H1 I3 Sc2 [No. 12] was studied in r2SCAN+rVV10, where its nearest neighbours (Sc–H) equals 2.06 Å and its nearest neighbours (Sc–I) equals 2.84 Å.
Within r2SCAN+rVV10, C10H14N2O8P2Zn2 [P21/c] is found to have a nearest neighbours (Zn–O) of 1.90 Å.
Cl8 Mg1 Na2 Pu1 [No. 10] was studied in r2SCAN+rVV10, where its nearest neighbours (Mg–Cl) equals 2.38 Å, its nearest neighbours (Pu–Cl) equals 2.58 Å and its nearest neighbours (Na–Cl) equals 2.66 Å.
Within r2SCAN+rVV10, Ac2 Np1 Rb2 S6 [No. 12] is found to have a nearest neighbours (Np–S) of 2.71 Å, a nearest neighbours (Ac–S) of 2.97 Å and a nearest neighbours (Rb–S) of 3.36 Å.
Within r2SCAN meta-GGA, bismuth oxide (Bi2O3) [No. 164] is found to have a nearest neighbours (Bi–O) of 2.29 Å.
Cs2S2 [P41212] was studied in r2SCAN+rVV10, where its nearest neighbours (S–S) equals 2.11 Å and its nearest neighbours (Cs–S) equals 3.45 Å.
Cl2 S2 Sm1 Y1 [No. 25] was studied in r2SCAN+rVV10, where its nearest neighbours (Y–Cl) equals 2.68 Å, its nearest neighbours (Sm–Cl) equals 2.72 Å, its nearest neighbours (Y–S) equals 2.73 Å and its nearest neighbours (Sm–S) equals 2.75 Å.
Cs3TmY2S6 [C2/m] was studied in r2SCAN+rVV10, where its nearest neighbours (Tm–S) equals 2.73 Å, its nearest neighbours (Y–S) equals 2.76 Å and its nearest neighbours (Cs–S) equals 3.44 Å.
Within r2SCAN meta-GGA, Nb6 Rh2 Ti1 [No. 12] is found to have a nearest neighbours (Ti–Rh) of 2.70 Å and a nearest neighbours (Nb–Nb) of 2.72 Å.
Ag3 Mg2 Sc2 Zn1 [No. 115] was studied in r2SCAN meta-GGA, where its nearest neighbours (Sc–Ag) equals 2.87 Å, its nearest neighbours (Sc–Zn) equals 2.87 Å and its nearest neighbours (Mg–Ag) equals 2.88 Å.
Within r2SCAN meta-GGA, Ba1 Cu4 Si2 Sr1 [No. 187] is found to have a nearest neighbours (Cu–Si) of 2.42 Å, a nearest neighbours (Sr–Cu) of 2.99 Å and a nearest neighbours (Ba–Cu) of 3.18 Å.
Within r2SCAN meta-GGA, NaCu2(SO4)2(OH)·H2O [No. 8] is found to have a nearest neighbours (H–O) of 0.98 Å, a nearest neighbours (S–O) of 1.45 Å, a nearest neighbours (Cu–O) of 1.93 Å and a nearest neighbours (Na–O) of 2.58 Å.